## BaCaBe2(BO3)2F2 (P-3c1)
r²SCAN results
magnitude of CQ(O): 3.88 MHz
highest NQR transition frequency for O: 1.06 MHz
F-site Vzz: 4.66 ×10²¹ V/m²
F quadrupolar asymmetry parameter ηQ: 0.00

## TaFe2Ru (P4mm)
r²SCAN results
magnitude of CQ(Ru): 30.8 MHz
highest NQR transition frequency for Ru: 9.24 MHz

## BaCaCdBr₆ (P3̄1c)
r2SCAN+rVV10 results
magnitude of CQ(Br): 92.2 MHz
highest NQR transition frequency for Br: 52.3 MHz

## CrRu₃ (P6₃/mmc)
r²SCAN results
magnitude of CQ(Ru): 4.61 MHz
highest NQR transition frequency for Ru: 1.33 MHz

## La2Ni3Ga4Al (P-4m2)
r²SCAN results
magnitude of CQ(Al): 4.67 MHz
highest NQR transition frequency for Al: 1.40 MHz

## La₄SbNSe₂ (Cmcm)
r2SCAN+rVV10 results
magnitude of CQ(N): 0.548 MHz
highest NQR transition frequency for N: 0.411 MHz
Se-site Vzz: 1.83 ×10²¹ V/m²
Se quadrupolar asymmetry parameter ηQ: 0.43

## BaGeS3 (P21/c)
r2SCAN+rVV10 results
magnitude of CQ(Ge): 44.5 MHz
highest NQR transition frequency for Ge: 7.00 MHz

## GaCrSbO₆ (P4₂nm)
r2SCAN+U results
magnitude of CQ(Cr): 35.9 MHz
highest NQR transition frequency for Cr: 18.2 MHz
Sb-site Vzz: 4.58 ×10²¹ V/m²
Sb quadrupolar asymmetry parameter ηQ: 0.26
magnitude of CQ(Sb): 60.2 MHz
highest NQR transition frequency for Sb: 17.8 MHz

## PbWO₄I (C2/m)
r2SCAN+rVV10 results
magnitude of CQ(I): 2391 MHz
highest NQR transition frequency for I: 717 MHz

## ordered Rb₀.₅Na₀.₅MgP (P4mm)
r2SCAN+rVV10 results
magnitude of CQ(Na): 2.43 MHz
highest NQR transition frequency for Na: 1.21 MHz
Mg-site Vzz: -0.73 ×10²¹ V/m²
Mg quadrupolar asymmetry parameter ηQ: 0.76
magnitude of CQ(Mg): 3.49 MHz
highest NQR transition frequency for Mg: 0.960 MHz

## VGaAl₂ (I4̄m2)
r²SCAN results
magnitude of CQ(Ga): 4.97 MHz
highest NQR transition frequency for Ga: 2.48 MHz

## Li₄CaAs₂ (R3̄m)
r²SCAN results
magnitude of CQ(As): 23.4 MHz
highest NQR transition frequency for As: 11.7 MHz

## VMo₂O₆ (P4₂/mnm)
r2SCAN+U results
magnitude of CQ(Mo): 5.95 MHz
highest NQR transition frequency for Mo: 1.61 MHz

## AcH(CN2) (P21/m)
r²SCAN results
magnitude of CQ(H): 0.018 MHz
highest NQR transition frequency for H: 0.016 MHz

## CsCoF6 (C2/m)
r2SCAN+U results
magnitude of CQ(Co): 190 MHz
highest NQR transition frequency for Co: 40.8 MHz

## HfNbMoZn (P4mm)
r²SCAN results
magnitude of CQ(Nb): 30.6 MHz
highest NQR transition frequency for Nb: 5.10 MHz
Mo-site Vzz: 4.81 ×10²¹ V/m²
Mo quadrupolar asymmetry parameter ηQ: 0.00
magnitude of CQ(Mo): 2.56 MHz
highest NQR transition frequency for Mo: 0.768 MHz

## K3NaVCl6 (R-3c)
r2SCAN+U+rVV10 results
magnitude of CQ(Na): 1.49 MHz
highest NQR transition frequency for Na: 0.745 MHz
V-site Vzz: -0.128 ×10²¹ V/m²
V quadrupolar asymmetry parameter ηQ: 0.00
magnitude of CQ(V): 0.161 MHz
highest NQR transition frequency for V: 0.035 MHz

## BaPtCuBi₂ (P2₁/m)
r2SCAN+rVV10 results
magnitude of CQ(Cu): 3.56 MHz
highest NQR transition frequency for Cu: 2.05 MHz

## Na2MgHf2Te6 (C2/m)
r2SCAN+rVV10 results
magnitude of CQ(Mg): 1.69 MHz
highest NQR transition frequency for Mg: 0.489 MHz
Hf-site Vzz: -4.65 ×10²¹ V/m²
Hf quadrupolar asymmetry parameter ηQ: 0.32
magnitude of CQ(Hf): 379 MHz
highest NQR transition frequency for Hf: 80.3 MHz

## KBiHgBr6 (P312)
r2SCAN+rVV10 results
magnitude of CQ(Bi): 3.95 MHz
highest NQR transition frequency for Bi: 0.659 MHz
Br-site Vzz: -21.6 ×10²¹ V/m²
Br quadrupolar asymmetry parameter ηQ: 0.47
magnitude of CQ(Br): 161 MHz
highest NQR transition frequency for Br: 83.5 MHz

## Sr2Ag3ZnIn4 (P-4m2)
r²SCAN results
magnitude of CQ(Zn): 2.19 MHz
highest NQR transition frequency for Zn: 0.658 MHz

## MgTi2Co2Ir2Al (P-4m2)
r²SCAN results
magnitude of CQ(Al): 0.154 MHz
highest NQR transition frequency for Al: 0.045 MHz

## RbMgAcBr₆ (P3̄1c)
r2SCAN+rVV10 results
magnitude of CQ(Br): 63.4 MHz
highest NQR transition frequency for Br: 35.4 MHz

## Cs2ZnTiS4 (Fddd)
r2SCAN+rVV10 results
magnitude of CQ(Zn): 7.82 MHz
highest NQR transition frequency for Zn: 2.34 MHz
Ti-site Vzz: 0.52 ×10²¹ V/m²
Ti quadrupolar asymmetry parameter ηQ: 0.20
magnitude of CQ(Ti): 3.13 MHz
highest NQR transition frequency for Ti: 0.667 MHz